PbSi4C5 (P3m1); GGA-PBEsol; density of states within about 0.2 eV of the Fermi level: 0.045 states/eV per atom
HfVSe4, sheet, +1% uniaxial strain along a shortest lattice vector; GGA-PBEsol; density of states within about 0.2 eV of the Fermi level: 0.475 states/eV per atom; spin polarisation near the Fermi level: 76.37 %; largest spin moment on one atom: 1.139 μB; energy relative to the unstrained cell: 0.696 meV/atom; uniaxial stress, positive in tension: 0.644 N/m
Al4SSe2Te (P3m1), +1.6% axial strain in the [1-100] direction; PBE+D3(BJ); hole mass (harmonic mean over directions): 0.312 m_e; energy relative to the unstrained cell: 1.630 meV/atom; uniaxial stress, positive in tension: 1.310 GPa
NbS2Se2V (P-6m2), at 1.5 GPa; PBE+D3(BJ); density of states within about 0.2 eV of the Fermi level: 0.548 states/eV per atom; spin polarisation near the Fermi level: 0.94 %; largest spin moment on one atom: 0.870 μB
SSe3TeZn5 (Imm2); HSE; calculated band gap: 2.11 eV
Au2O4Pb (I4_1/a); MACE-MPA-0 (machine-learned potential) (remark: without LO-TO splitting); highest zone-center phonon: 567 cm⁻¹
MnRu2Ge (Fm-3m); GGA-PBEsol (remark: not the ground state); magnetic moment: 0.76 μB per atom
ClFe2P (P4mm), +1% axial strain in the [110] direction; r²SCAN+rVV10; density of states within about 0.2 eV of the Fermi level: 0.541 states/eV per atom; mean Fermi velocity: 3.147 10⁵ m/s; spin polarisation near the Fermi level: 2.65 %; largest spin moment on one atom: 2.608 μB
Mg2GeO4 (P-3m1), -0.5% biaxial strain in the (0001) plane; GGA-PBE (remark: doubtful); hole mass (harmonic mean over directions): 5.001 m_e
NbRu2Si2Zr (Pm), at 8 GPa; r²SCAN; volume: 14.8 Å³ per atom
AlCo2Fe (Fm-3m), +0.5% axial strain in the [001] direction; GGA-PBE; volume: 11.7 Å³ per atom
CoF4Mn (Cmmm), +1.6% axial strain in the [100] direction; MS2 (remark: doubtful: it includes the strain energy of another functional's geometry); energy relative to the unstrained cell: 0.169 meV/atom
AsB6 (R-3m); BLYP; volume: 9.8 Å³ per atom
Zn2GaIn3O8 (R-3m); GGA-PBEsol; shear modulus (Hill average): 63.78 GPa; Young's modulus (Hill average): 168.3 GPa; elastic constant C11: 246.9 GPa; elastic constant C12: 114.7 GPa; elastic constant C13: 103.5 GPa
Al4SSeTe2 (P31m); LDA (remark: doubtful: it includes the strain energy of another functional's geometry); energy relative to the P3m1 order: -3.546 meV/atom
Br2MoP2W (P-6m2); PBE+D3(BJ); volume: 18.0 Å³ per atom